Computed values

We ran DFT (r2SCAN) on triclinic ZnGa₂SeS₃ (space group P1, triclinic) (for T = 300 K) and found that its frequency ω at which the normalized cumulative κL reaches 50% is 47 1/cm and its frequency ω at which the normalized cumulative κL reaches 90% is 77 1/cm.
When orthorhombic Li₂Si₂O₅ (space group Pbcn, orthorhombic) (for T = 600 K) is calculated with DFT (r2SCAN), the frequency ω at which the normalized cumulative κL reaches 50% is 80 1/cm and the frequency ω at which the normalized cumulative κL reaches 90% is 334 1/cm.